With GIPAW in r²SCAN-L, on the structure from r²SCAN, we obtain for Ba4NaSb3O12 (space group No. 229) (element: O) an average ¹⁷O chemical shift of 231 ppm and a max. shielding tensor span Ω(¹⁷O) of 104 ppm.